First-principles data

formula & space group & case & method & result \\
\hline
trigonal CoNiCu & P3m1 & - & RPBE & magnetic moment 0.7 μB/atom \\
cobalt(IV) oxide & - & 2D slab, two monolayers in the same orientation, oxygen above oxygen & LDA & density of states within about 0.2 eV of the Fermi level 0.845 states/eV per atom; spin polarisation near the Fermi level -52.15 %; largest spin moment on one atom 0.644 μB \\
monoclinic HfZrS$_{2}$SeTe & Cm & m/n superlattice, m = 1, n = 1 & r²SCAN+D3(BJ) & density 5.869 g/cm³; mean distance to the nearest neighbour 2.624 Å; lattice constant a 26.10 Å; lattice constant b 3.717 Å; lattice constant c 6.482 Å; β of the conventional cell 103.4 ° \\
trigonal Ni$_{2}$SnBi & P$\bar{3}$m1 & m/n superlattice, m = 2, n = 2 & optB88-vdW & density of states within about 0.4 eV of the Fermi level 0.555 states/eV per atom \\
gallium monosulfide & - & 2D slab, bilayer, parallel stacking, S over Ga & HSE06@PBE & electron affinity 3.7 eV \\
monoclinic W$_{2}$VCrN$_{4}$ & P2/m & m/n superlattice, m = 1, n = 1 & GGA-PBE & volume 9 Å³/atom \\
tetragonal Ti$_{2}$CuRuNi$_{2}$Al$_{2}$ & P4mm & m/n superlattice, m = 1, n = 1 & GGA-PBE & density of states within about 0.4 eV of the Fermi level 0.631 states/eV per atom; spin polarisation near the Fermi level 7.85 %; largest spin moment on one atom 0.288 μB \\
trigonal Hg$_{2}$MgZnS$_{4}$ & P3m1 & m/n superlattice, m = 1, n = 1 & GGA-PBEsol & density 5.560 g/cm³; mean distance to the nearest neighbour 2.429 Å; lattice constant a 4.019 Å; lattice constant c 13.22 Å; mean distance from Zn to its 4 nearest neighbours 2.388 Å; mean distance from Mg to its 4 nearest neighbours 2.443 Å \\